monoclinic Cd4SnGeO8 (space group C2/m, #12), V_O^{0} (next to 3 Cd and 1 Sn), 28-atom host supercell, chemical potentials taken from the elemental phases by HSE06 → ΔEf 3.1 eV
orthorhombic CdHg2SeTe2 (space group Imm2, #44), Te_i^{0}, 30-atom host supercell, chemical potentials taken from the elemental phases by rev-vdW-DF2 (remark: doubtful: it includes the strain energy of another functional's geometry) → ΔEf 1.2 eV
rhombohedral Mg4Au2In (space group R-3m, #166), V_Mg^{0} (10-fold site), 28-atom host supercell, chemical potentials taken from the elemental phases by LDA (remark: doubtful: it includes the strain energy of another functional's geometry) → ΔEf 1.1 eV
monoclinic Ag2Cr3TaS8 (space group P2/m, #10), V_Cr^{0} (site 1 of 2), 28-atom host supercell, chemical potentials taken from the elemental phases by PBEsol (remark: not the ground state) → ΔEf 2.9 eV
orthorhombic PbCd3Se3Te (space group Pmm2, #25), Pb_Cd^{0} (next to 2 Se and 2 Te), 32-atom host supercell, chemical potentials taken from the elemental phases by OFR2 (remark: doubtful: it includes the strain energy of another functional's geometry) → ΔEf 0.7 eV
hexagonal CuAl5 (space group P-6m2, #187), Cu_Al^{0} (site 2 of 3), supercell of 24 atoms, under copper-rich conditions by LDA (remark: doubtful: it includes the strain energy of another functional's geometry) → ΔEf 0.0 eV
Ta5Ru6Pt (space group C2/m), neutral Ru vacancy (next to 1 Pt, 5 Ru and 7 Ta), 24-atom cell, from the pure elements by r2SCAN → ΔEf 2.2 eV
monoclinic La3Pt4Ge2 (space group C2/m, #12), Ge_i^{0}, 27-atom host supercell, chemical potentials taken from the elemental phases by HSE06 (remark: doubtful: it includes the strain energy of another functional's geometry) → ΔEf -0.1 eV
monoclinic CdZn5S5Se (space group Cm, #8), S_i^{0}, 36-atom host supercell, chemical potentials taken from the elemental phases by PBEsol (remark: doubtful: it relaxed to a cell whose proportions differ from the given one's by over 8%) → ΔEf 1.7 eV
triclinic LaAg2Zn10 (space group P-1, #2), Ag_Zn^{0} (next to 2 Ag, 1 La and 11 Zn), 26-atom host supercell, chemical potentials taken from the elemental phases by PET-OMat-S (machine-learned potential) → ΔEf 0.1 eV
rhombohedral Rb3PoH (space group R-3m, #166), O_i^{0}, 35-atom host supercell, chemical potentials taken from the elemental phases by r2SCAN+D3(BJ)-ATM (remark: doubtful: it includes the strain energy of another functional's geometry) → ΔEf -0.1 eV
rhombohedral Hf4O (space group R-3, #148), N_i^{0}, supercell of 30 atoms, under oxygen-rich conditions by r2SCAN+D3(BJ)-ATM → ΔEf -4.1 eV
rhombohedral MgY3Zn4 (space group R-3m, #166), V_Zn^{0} (8-fold site), 32-atom host supercell, chemical potentials taken from the elemental phases by BEEF-vdW (remark: doubtful: it includes the strain energy of another functional's geometry) → ΔEf 1.3 eV
tetragonal Y3ScIn4 (space group P4/mmm, #123), V_In^{0} (8-fold site), 32-atom host supercell, chemical potentials taken from the elemental phases by r2SCAN → ΔEf 1.4 eV
Rh2CoAl4 (space group P4/mmm), neutral Al-on-Co antisite, 28-atom cell, from the pure elements by r2SCAN+rVV10 (remark: doubtful: it includes the strain energy of another functional's geometry) → ΔEf 0.9 eV
Ta2NbWCo8 (space group P3m1), neutral C interstitial, 36-atom cell, from the pure elements by r2SCAN → ΔEf 0.8 eV
trigonal NaFeAlH6 (space group P312, #149), O_i^{0}, 72-atom host supercell, chemical potentials taken from the elemental phases by r2SCAN → ΔEf -1.5 eV
orthorhombic Ti5Ru6Al (space group Immm, #71), Ti_Ru^{0} (next to 2 Al and 6 Ti), 24-atom host supercell, chemical potentials taken from the elemental phases by r2SCAN+SOC (remark: doubtful: it includes the strain energy of another functional's geometry) → ΔEf 2.2 eV
tetragonal Sr3Sn4Sb (space group I4/mcm, #140), Sb_Sn^{0}, 32-atom host supercell, chemical potentials taken from the elemental phases by optB88-vdW (remark: doubtful: it includes the strain energy of another functional's geometry) → ΔEf -0.4 eV
hexagonal Ag2Sn (space group P-62m, #189), V_Ag^{0} (13-fold site), supercell of 27 atoms, under tin-rich conditions by LDA (remark: doubtful: it includes the strain energy of another functional's geometry) → ΔEf 0.3 eV
SnGe3Si2N8 (space group C2/m), neutral Ge vacancy (4-fold site), 28-atom cell, from the pure elements by PET-OMat-S (machine-learned potential) → ΔEf 7.2 eV
Ti3SnN (space group Cmcm), neutral Sn vacancy, 30-atom cell, from the pure elements by r2SCAN → ΔEf 2.8 eV
Ti5Te8 (space group C2/m), neutral Ti vacancy (8-fold site), 26-atom cell, Te-rich by MACE-MPA-0 (machine-learned potential) → ΔEf -0.8 eV
orthorhombic CoNi3Si8 (space group Fmmm, #69), V_Ni^{0} (site 1 of 2), 24-atom host supercell, chemical potentials taken from the elemental phases by r2SCAN → ΔEf 2.9 eV